Calculated properties

## ruthenium (#194), C_i–P_Ru defect pair, separated by 3.48 Å, 3 host atoms adjacent to both, 6 Ru around C, 96-site supercell
r²SCAN results
off-centre shift of phosphorus relative to its lattice site: 0.18 Å